Computed values

Task: estimate the SOGGA11 result for In4Al3N7 (R3m).
Answer: ΔEf -0.31 eV/atom

Task: estimate the HSE12 result for PdPt7Si4 (I-42m).
Answer: computed band gap 0.00 eV

Task: estimate the LC-ωPBE result for Pb5SnS4Se2 (P-3m1) ((11-20) plane strained biaxially by +2.4%, remaining dimensions unchanged).
Answer: computed minimum direct band gap 4.567 eV, elastic strain energy 12.65 meV/atom and mean in-plane stress (negative in compression) 2.831 GPa

Task: estimate the GFN1-xTB (tight binding) result for Ag2CdI4 (I-42m) (+1.2% biaxial strain in the (100) plane).
Answer: lowest ω_opt(Γ) (< 0 if imaginary) 36.11 cm^-1

Task: estimate the r2SCAN50 result for Li2CdSiSe4 (I-4) (-2.4% uniaxial strain along [100]).
Answer: computed minimum direct band gap 5.860 eV

Q: What does SevenNet-0 (machine-learned potential) give for Na2AcScSe4 (P2/m)?
A: The bulk modulus K is 36 GPa.

Q: What does MACE-MPA-0 (machine-learned potential) give for CaVMnP2 (I-4m2) (remark: doubtful: it relaxed to a cell whose proportions differ from the given one's by over 8%)?
A: The lowest ω_opt(Γ) (< 0 if imaginary) is 130.1 cm^-1.

Task: estimate the RS-DDH result for Y2Sc2GaN5 (Immm) (on the lattice of Y2Sc2InN5).
Answer: computed band gap 1.34 eV

Q: What does GGA-PBEsol give for IrRh4Al5 (P4/m)?
A: The lowest ω_opt(Γ) (< 0 if imaginary) is 113.2 cm^-1, the ab-plane electron-phonon resistivity at 300 K is 5.508 μΩ·cm, the phonon-limited resistivity along the c axis at 300 K is 5.564 μΩ·cm, the dimensionless electron–phonon coupling λel-ph is 0.119 and the electron mean free path λ (300 K) is 52.23 nm.

Task: estimate the r2SCAN+D3(BJ)-ATM result for Sr2HfSnO6 (C2/m).
Answer: volume 13.4 Å3/atom

Experiment gives ZnO2 (Pa-3) a = 4.871 Å (cubic, X-ray diffraction) and a density of 5.5 g/cm³.
Q: What does r²SCAN give for pyrite-type ZnO2?
A: The cell parameter a is 4.873 Å, the theoretical density is 5.591 g/cm3 and the average nearest-neighbor distance is 1.687 Å.

Q: What does WC give for AuPdAgIn (Pmmm)?
A: The electronic DOS in a window of about ±0.2 eV centered on the Fermi energy is 0.407 states/eV per atom and the average Fermi velocity is 7.383 10⁵ m/s.